Calculated properties

HISS run on Ge7 V10 (P3̄1m) finished: density of states N(E) averaged over approximately EF ± 0.4 eV = 0.444 states/eV per atom
DFT-LDA run on C3 Mo4 N5 Ti4 (P3m1) finished: density of states N(E) averaged over approximately EF ± 0.4 eV = 0.514 states/eV per atom
r²SCAN+SOC run on Mg2RhAu (P4/mmm), Cu substituting for Au, 1 in 8 finished: density of states N(E) averaged over approximately EF ± 0.4 eV = 0.278 states/eV per atom
r2SCAN meta-GGA run on Bi1 P1 Ti2 (P6₃/mmc), neutral H in an interstitial position (Hᵢ), 32-atom supercell finished: density of states N(E) averaged over approximately EF ± 0.4 eV = 0.458 states/eV per atom
OFR2 run on TaMo2Se6 (Cm) finished: density of states N(E) averaged over approximately EF ± 0.4 eV = 0.365 states/eV per atom
HSE06 hybrid DFT run on In2 Ru1 (P4/mmm), Mg atom occupying an In lattice site (MgIn), 1 in every 16 substituted finished: density of states N(E) averaged over approximately EF ± 0.4 eV = 0.346 states/eV per atom
rVV10 run on Pt2 Se5 Ta2 Te3 (P3m1) finished: density of states N(E) averaged over approximately EF ± 0.4 eV = 0.466 states/eV per atom
mBEEF run on La1 Si4 Y3 (Cm) finished: density of states N(E) averaged over approximately EF ± 0.4 eV = 0.577 states/eV per atom
DFT (PBEsol) run on Ir1 Mn1 Ti4 (P4/mmm), Ag atom occupying an Ir lattice site (AgIr), 1 in every 4 substituted finished: density of states N(E) averaged over approximately EF ± 0.4 eV = 1.195 states/eV per atom, largest local spin magnetic moment μ_spin = 0.000 μB
DFT (PBEsol) run on Cu3 O12 Ru4 (Im3̄) finished: density of states N(E) averaged over approximately EF ± 0.4 eV = 0.714 states/eV per atom, isotropic shear modulus μ (Hill approximation) = 101.3 GPa, Young's modulus E in the Hill approximation = 268.3 GPa, elastic constant C11 = 437.5 GPa, elastic constant C12 = 161.5 GPa, elastic constant C44 = 82.27 GPa
TM run on Al1 Cu1 Pt2 (P4/mmm), Mn atom occupying a Cu lattice site (MnCu), with 12.5% manganese finished: density of states N(E) averaged over approximately EF ± 0.4 eV = 0.246 states/eV per atom, spin polarization P close to the Fermi level = -10.29 %, net μ_spin per cell = 4.073 μB, largest local spin magnetic moment μ_spin = 3.635 μB
vdW-DF3-opt2 run on Al5 Rh1 Y1 (P4/mmm), neutral Rh vacancy (VRh), 56-atom supercell (remark: doubtful) finished: density of states N(E) averaged over approximately EF ± 0.4 eV = 0.272 states/eV per atom
mBEEF run on C1 N4 Nb3 Ta2 (P6̄m2), Mo atom occupying a Nb lattice site (MoNb) (site 2 of 2), 1 in every 12 substituted finished: density of states N(E) averaged over approximately EF ± 0.4 eV = 0.237 states/eV per atom
r²SCAN+SOC run on Sr2Pd4AuGa3 (P-4m2), neutral Au interstitial, 30-atom cell (remark: doubtful: a label or description may not fit the structure that was computed) finished: density of states N(E) averaged over approximately EF ± 0.4 eV = 0.411 states/eV per atom
MS0 run on Au (Fm-3m) finished: density of states N(E) averaged over approximately EF ± 0.4 eV = 0.281 states/eV per atom
r2SCAN meta-GGA run on C2 Hf5 N4 Ti1 (P3̄m1), neutral Hf vacancy (VHf) (site 3 of 3), 36-atom supercell finished: density of states N(E) averaged over approximately EF ± 0.4 eV = 0.230 states/eV per atom
HSE06 hybrid DFT run on PtAu2Zn (I-4m2) finished: density of states N(E) averaged over approximately EF ± 0.4 eV = 0.211 states/eV per atom
DFT (PBEsol) run on Ca2 Cu1 Pt3 (R3̄m), neutral antisite Ca on the Pt sublattice (CaPt), 24-atom supercell finished: density of states N(E) averaged over approximately EF ± 0.4 eV = 0.437 states/eV per atom
OFR2 run on C1 P3 S4 Y8 (R3̄m) finished: density of states N(E) averaged over approximately EF ± 0.4 eV = 0.276 states/eV per atom
DFT (PBEsol) run on Ag1 Cu3 Sb4 Sr2 (P4̄m2), neutral Sb vacancy (VSb) (site 1 of 3), 30-atom supercell finished: density of states N(E) averaged over approximately EF ± 0.4 eV = 0.303 states/eV per atom
r²SCAN+D3(BJ)-ATM+SOC run on N1 Ti2 Zr1 (Cmmm) finished: density of states N(E) averaged over approximately EF ± 0.4 eV = 0.551 states/eV per atom
BEEF-vdW run on Bi1 In1 Ti6 (Pm3̄), neutral Bi vacancy (VBi), 32-atom supercell finished: density of states N(E) averaged over approximately EF ± 0.4 eV = 1.609 states/eV per atom
DFT (PBEsol) run on Ag3 Ba1 Te3 (R3̄), Se atom occupying a Te lattice site (SeTe), 1 in every 12 substituted finished: density of states N(E) averaged over approximately EF ± 0.4 eV = 0.569 states/eV per atom
SCAN run on Ti2PtPdGa2 (P-6m2) finished: density of states N(E) averaged over approximately EF ± 0.4 eV = 0.622 states/eV per atom
HSE06 hybrid DFT run on LaAu4ZnAl2 (R-3m) finished: density of states N(E) averaged over approximately EF ± 0.4 eV = 0.337 states/eV per atom
r2SCAN meta-GGA run on Ca4 In1 Zn3 (I4/mmm) (remark: doubtful) finished: density of states N(E) averaged over approximately EF ± 0.4 eV = 0.592 states/eV per atom
r²SCAN+SOC run on Ta2VC2Si (I4mm), neutral Si-on-Ta antisite (5-fold site), 30-atom cell finished: density of states N(E) averaged over approximately EF ± 0.4 eV = 0.360 states/eV per atom
DFT (PBEsol) run on Al1 Mg2 Pd4 Y1 (R3̄m) finished: density of states N(E) averaged over approximately EF ± 0.4 eV = 0.396 states/eV per atom
GAM run on As3 Bi4 (R3̄m) finished: density of states N(E) averaged over approximately EF ± 0.4 eV = 0.533 states/eV per atom
r2SCAN meta-GGA run on Al1 Au2 Sr2 (Fdd2), neutral O in an interstitial position (Oᵢ), 30-atom supercell finished: density of states N(E) averaged over approximately EF ± 0.4 eV = 0.482 states/eV per atom
HSE06 hybrid DFT run on Ta9VMo6 (Cm), far pair finished: density of states N(E) averaged over approximately EF ± 0.4 eV = 0.752 states/eV per atom
r2SCAN meta-GGA run on PdAl2 (Fm-3m), Fe substituting for Pd, 1 in 16 finished: density of states N(E) averaged over approximately EF ± 0.4 eV = 0.381 states/eV per atom